{"compound": "gas-phase dissociative electron attachment e⁻ + WO2Me2 → W(O)Me2 + O⁻", "method": "ωB97M-V//ωB97X-D3(BJ)", "remark": "not checked against measurements; a ground state's spin is unsure", "thermochemical threshold at 0 K [eV]": 6.08}
{"compound": "gas-phase dissociative ionization e⁻ + LaHEt2 → LaEt2⁺ + H + 2 e⁻", "method": "ωB97M-V//ωB97X-D3(BJ)", "remark": "not checked against measurements", "thermochemical threshold at 0 K [eV]": 7.66}
{"compound": "gas-phase dissociative ionization e⁻ + AlMe3 → AlMe2 + CH3⁺ + 2 e⁻", "method": "r2SCAN-D4//ωB97X-D3(BJ)", "remark": "not checked against measurements", "thermochemical threshold at 0 K [eV]": 13.40}
{"compound": "gas-phase DEA reaction MoF5 + e⁻ → MoF4⁻ + F", "method": "B2GP-PLYP-D3(BJ)//ωB97X-D3(BJ)", "remark": "not checked against measurements", "thermochemical threshold at 0 K [eV]": 1.61}
{"compound": "gas-phase dissociative ionization e⁻ + SiH(OEt) → SiH⁺ + OEt + 2 e⁻", "method": "r2SCAN-D4//ωB97X-D3(BJ)", "remark": "not checked against measurements; a structure keeps a stray imaginary mode", "thermochemical threshold at 0 K [eV]": 12.59}
{"compound": "gas-phase dissociative ionization e⁻ + BH2(NHMe) → BH2⁺ + NHMe + 2 e⁻", "method": "B2GP-PLYP-D3(BJ)//ωB97X-D3(BJ)", "remark": "not checked against measurements", "thermochemical threshold at 0 K [eV]": 14.00}
{"compound": "the gas-phase dissociative ionization e⁻ + MgCl(NCO) → MgCl⁺ + NCO + 2 e⁻", "method": "B2GP-PLYP-D3(BJ)//ωB97X-D3(BJ)", "remark": "not checked against measurements", "thermochemical threshold at 0 K [eV]": 12.55}
{"compound": "gas-phase dissociative electron attachment e⁻ + SH(NEt2) → S(NEt2)⁻ + H", "method": "PBE0-D3(BJ)//ωB97X-D3(BJ)", "remark": "not checked against measurements", "thermochemical threshold at 0 K [eV]": 1.65}
{"compound": "gas-phase dissociative electron attachment e⁻ + BMe2(AsH3) → BMe(AsH3)⁻ + CH3", "method": "PBE0-D3(BJ)//ωB97X-D3(BJ)", "remark": "not checked against measurements; the neutral has a lower form", "thermochemical threshold at 0 K [eV]": 3.50}
{"compound": "gas-phase dissociative electron attachment e⁻ + nPr → CH3CH2CH + H⁻", "system": "parent molecule: propyl radical", "method": "B2GP-PLYP-D3(BJ)//ωB97X-D3(BJ)", "remark": "not checked against measurements; a ground state's spin is unsure", "thermochemical threshold at 0 K [eV]": 4.04}
{"compound": "gas-phase dissociative ionization e⁻ + Hhfac → CF3CCHC(O)CF3⁺ (rearranged) + OH + 2 e⁻", "system": "parent molecule: hexafluoroacetylacetone (enol)", "method": "r2SCAN-D4//ωB97X-D3(BJ)", "thermochemical threshold at 0 K [eV]": 13.41}
{"compound": "gas-phase dissociative electron attachment e⁻ + Ta(NtBu)H → Ta(NtBu) + H⁻", "method": "ωB97M-V//ωB97X-D3(BJ)", "remark": "not checked against measurements; a ground state's spin is unsure; spin-contaminated; lacks the spin-orbit correction", "thermochemical threshold at 0 K [eV]": 1.90}
{"compound": "the gas-phase dissociative electron attachment e⁻ + CF3CH=CF2 → CF2=CH + CF3⁻", "system": "parent molecule: 1,1,3,3,3-pentafluoropropene", "method": "r2SCAN-D4//ωB97X-D3(BJ)", "remark": "not checked against measurements", "thermochemical threshold at 0 K [eV]": 2.93}
{"compound": "gas-phase dissociative ionization e⁻ + SiMeI → SiI⁺ + CH3 + 2 e⁻", "method": "PBE0-D3(BJ)//ωB97X-D3(BJ)", "remark": "not checked against measurements", "thermochemical threshold at 0 K [eV]": 10.27}
{"compound": "the gas-phase dissociative electron attachment e⁻ + MoSF2 → MoF2 + S⁻", "method": "r2SCAN-D4//ωB97X-D3(BJ)", "remark": "not checked against measurements", "thermochemical threshold at 0 K [eV]": 2.72}
{"compound": "the gas-phase dissociative electron attachment e⁻ + HNSi → NH + Si⁻", "system": "parent molecule: iminosilylene", "method": "B2GP-PLYP-D3(BJ)//ωB97X-D3(BJ)", "remark": "not checked against measurements", "thermochemical threshold at 0 K [eV]": 5.21}
{"compound": "the gas-phase dissociative ionization e⁻ + NHBr → NH + Br⁺ + 2 e⁻", "method": "B2GP-PLYP-D3(BJ)//ωB97X-D3(BJ)", "remark": "not checked against measurements", "thermochemical threshold at 0 K [eV]": 13.70}
{"compound": "the gas-phase dissociative ionization e⁻ + Mo(O)EtCl → MoEtCl⁺ + O + 2 e⁻", "method": "r2SCAN-D4//ωB97X-D3(BJ)", "remark": "not checked against measurements; a ground state's spin is unsure", "thermochemical threshold at 0 K [eV]": 13.92}
{"compound": "gas-phase dissociative electron attachment e⁻ + BuPO3H2 → CH3CHCH2CH2P(O)(OH)2 + H⁻", "system": "parent molecule: butylphosphonic acid", "method": "CCSD(T)//ωB97X-D3(BJ)", "remark": "not checked against measurements", "thermochemical threshold at 0 K [eV]": 3.48}
{"compound": "gas-phase electron-impact dissociative ionization WSF + e⁻ → S⁺ + WF + 2e⁻", "method": "PBE0-D3(BJ)//ωB97X-D3(BJ)", "remark": "not checked against measurements", "thermochemical threshold at 0 K [eV]": 16.01}
{"compound": "gas-phase dissociative electron attachment e⁻ + Mo(tBu)F5 → MoF5 + tBu⁻", "method": "ωB97M-V//ωB97X-D3(BJ)", "remark": "not checked against measurements", "thermochemical threshold at 0 K [eV]": 1.02}
{"compound": "gas-phase dissociative electron attachment e⁻ + GaMe2(CH2Ph) → GaMe2⁻ + CH2Ph", "method": "PBE0-D3(BJ)//ωB97X-D3(BJ)", "remark": "not checked against measurements", "thermochemical threshold at 0 K [eV]": 1.74}
{"compound": "the gas-phase dissociative electron attachment e⁻ + [GaH3]2 → GaH3⁻ + GaH3", "method": "r2SCAN-D4//ωB97X-D3(BJ)", "remark": "not checked against measurements", "thermochemical threshold at 0 K [eV]": 0.73}
{"compound": "gas-phase dissociative ionization e⁻ + Si(NMe2)(OMe) → Si(NMe2)⁺ + OCH3 + 2 e⁻", "method": "B2GP-PLYP-D3(BJ)//ωB97X-D3(BJ)", "remark": "not checked against measurements", "thermochemical threshold at 0 K [eV]": 10.91}